Computed values

compound, space group, case, theory, remark, semilocal ionisation energy [eV], semilocal electron affinity [eV]
Gd2TiO5, Pnma, "(210) surface, against: GaAs", r²SCAN, -, 6.41, 2.58
rhombohedral BaHf(BO3)2, "R-3, rhombohedral", (10-14) surface plane, r2SCAN+rVV10, about 0.7 eV less on a face of like energy, 6.72, 1.34
monoclinic SbO(SO4)F, "P2_1/c, monoclinic", (0 1 0) surface plane, r2SCAN+rVV10, -, 10.40, 7.83
Ra2Ba2O(O2)3, P4/nmm, (001) surface, r²SCAN, about 0.6 eV less on a face of like energy, 3.61, 1.37
orthorhombic K2SrTeI2, "Ibam, orthorhombic", "(0 1 0) surface plane, against: InP", r2SCAN+rVV10, from the mean of two faces 0.4 eV apart, 4.60, 1.49
orthorhombic MgCO3, "Pnma, orthorhombic", "(0 0 1) surface plane, atoms: as cut", r2SCAN+rVV10, -, 9.23, 4.08
rhombohedral MoB6O12, "R-3, rhombohedral", (0001) surface plane, r2SCAN+rVV10, -, 8.14, 5.05
orthorhombic Rb4NaY2TaO8, "Cmce, orthorhombic", (0 0 1) surface plane, r2SCAN+rVV10, -, 1.31, -2.20
orthorhombic Ra2PO2N2H, "Pnma, orthorhombic", (0 1 0) surface plane, r2SCAN+rVV10, -, 3.99, 0.40
tetragonal Ge7Se12Cl4, "P-4, tetragonal", (0 0 1) surface plane, r2SCAN+rVV10, -, 6.72, 4.63
orthorhombic cesium zinc aluminum telluride CsZn2AlTe4, "C222_1, orthorhombic", (0 1 0) surface plane, r2SCAN+rVV10, -, 1.71, -0.01
tetragonal lead oxide PbO, "P4/ncc, tetragonal", (0 0 1) surface plane, r2SCAN+rVV10, -, 4.28, 2.19
tetragonal NaSiBO4, "I-4, tetragonal", "(1 0 0) surface plane, atoms: as cut", r2SCAN+rVV10, -, 10.47, 3.85
orthorhombic cesium lithium oxide CsLiO, "Pnma, orthorhombic", (0 0 1) surface plane, r²SCAN, -, 2.00, -0.78
orthorhombic RaGe2O5, "Cmce, orthorhombic", (0 0 1) surface plane, r²SCAN, -, 4.62, 1.97
tetragonal RbClO4, "I4_1/amd, tetragonal", (0 0 1) surface plane, r2SCAN+rVV10, -, 7.37, 0.92
tetragonal Cs2MgGeTe2S2, "P-42_1m, tetragonal", (1 1 0) surface plane, r²SCAN, -, 3.30, 1.34
LuYCu2O4, R-3m, "(10-14) surface, against: GaAs", r2SCAN+rVV10, -, 4.70, 1.92
orthorhombic cesium lithium copper telluride Cs2LiCuTe2, "Pccm, orthorhombic", (0 1 0) surface plane, r2SCAN+rVV10, -, 1.62, 0.32
monoclinic gold vanadium oxide AuVO4, "P2_1/m, monoclinic", (0 0 1) surface plane, r2SCAN+rVV10, -, 8.65, 7.47
rhombohedral cesium lead fluoride CsPbF3, "R-3, rhombohedral", (01-12) surface plane, r²SCAN, -, 5.56, 0.82
cubic lutetium scandium carbide Lu2Sc2C3, "I2_13, cubic", (1 0 0) surface plane, r2SCAN+rVV10, -, 3.29, 2.63
rhombohedral calcium tin fluoride CaSnF6, "R-3, rhombohedral", "(01-12) surface plane, against: Si", r²SCAN, -, 10.64, 3.97
orthorhombic cesium strontium antimonide CsSrSb, "Pnma, orthorhombic", (1 0 0) surface plane, r2SCAN+rVV10, edges about 0.3 eV deeper on a face of like energy, 2.52, 0.66